DFT results

An indium vacancy defect in wurtzite indium(III) nitride in P63mc (Δμ from equilibrium with the host's decomposition products) was studied in r²SCAN with HSE06 band edges, where its defect formation energy ΔHD,q (q = +2, EF = EV) equals 3.63 eV, its defect formation energy ΔHD,q (q = +1, EF = EV) equals 4.21 eV and its defect formation energy ΔHD,q (q = 0, EF = EV) equals 4.88 eV. Within r²SCAN with HSE06 band edges, copper on the silicon site in La3CuSiS7 in P63 (remark: further charges may be stable) is found to have a triple acceptor level (2-/3-) above Ev of 1.67 eV and a triple acceptor level (2-/3-) below Ec of 1.00 eV. GeVTe3(001) in P-1 (terminated by 3 Te over Ge) was studied in r²SCAN+rVV10, where its magnetic moment within the atomic spheres of the uppermost V atoms equals 2.00 μB. Within r2SCAN, calcium replacing zirconium neighboring germanium replacing zirconium in monoclinic zirconium oxide in P21/c (remark: the host may rearrange around Ca_Zr–Ge_Zr(0)) is found to have a transition level (0/2-) above Ev of 0.70 eV. Within r²SCAN+rVV10, a neutral Te vacancy in Cd3BeTe4 in I-42m (Te-rich) is found to have a formation energy E_f of 2.6 eV. Within r²SCAN+rVV10, C12H16CaK2N12O16(22-1) in C2/m (terminated by HO (out of HON) over H (out of C2H2ON), CN (out of CHN), HO2, a half-occupied layer of K2C2, HON, H (out of CHN), C2HON (out of C2H2ON), N (out of HON) and CHON) is found to have a theoretical surface bandgap Eg of 4.89 eV. Within r²SCAN+rVV10, Cs6GaSb3(10-1) in P21/m (terminated by Cs over Cs and Ga) is found to have a specific surface energy of 0.3 J/m². Within DD-RSH-CAM, a hydrogen interstitial defect in Cd3Se2S in Cc is found to have a donor level (+/0) above Ev of 2.17 eV and a donor level (+/0) below Ec of 0.02 eV. ordered Ga0.25Al1.75O3(01-12) in R-3 (terminated by a half-occupied layer of O over 4 O and GaAl3, from the bulk band edges) was studied in r2SCAN, where its VBM depth below vacuum equals 8.9 eV. Within r2SCAN, Na3GaS3(10-2) in P21/c (terminated by Na over Na) is found to have an outward shift δz of outer Na atoms with respect to mid-slab of -0.92 Å. The (10-11) surface of Ca5V3O12(O2) in P63/m (ending in O (out of 4 O) over half a plane of Ca, half a plane of O and CaVO) was studied in r2SCAN, where its WF equals 4.2 eV. A selenium vacancy defect in ordered SrSe0.2S0.8 in C2/m was studied in r²SCAN+rVV10 with HSE06 band edges (remark: further charges may be stable), where its PL FWHM (300 K, electron capture, initial charge +2) equals 0.40 eV. The (110) surface of RbSbO2 in C2/c (ending in Rb over O) was studied in r2SCAN, where its outward shift δz of outer Rb atoms with respect to mid-slab equals -0.14 Å. Tin on the silver site in Ag2BeSnSe4 in I-4 (site at 0 0 0, multiplicity 2, Wyckoff letter a) was studied in r²SCAN+rVV10 with HSE06 band edges (remark: further charges may be stable), where its double donor level (2+/+) above Ev equals 0.09 eV, its double donor level (2+/+) below Ec equals 1.34 eV, its transition level (+/-) above Ev equals 1.38 eV and its transition level (+/-) below Ec equals 0.06 eV. Within r2SCAN, AuGa2(110) in Fm-3m (terminated by a half-occupied layer of AuGa2 over AuGa2) is found to have a specific surface energy of 0.8 J/m². Within r2SCAN, the (101) surface of Sr5Ga6O14 in P21/c (ending in half a plane of O over half a plane of O and O) is found to have an outward shift δz of outer O atoms with respect to mid-slab of -0.38 Å.